{"compound": "CsMn2GeCl8", "space_group": "P-3, No. 147", "method": "r2SCAN+U+rVV10", "magnetic polarization J [T]": 0.33}
{"compound": "Ca2CuAuAs2", "space_group": "P-6m2, No. 187", "method": "r2SCAN", "shear modulus [GPa]": 37.5, "elastic modulus [GPa]": 95.2, "Poisson's ratio σ": 0.27, "density [g/cm3]": 6.39, "modulus of hydrostatic compression [GPa]": 63.1, "universal anisotropy factor A_U": 0.54}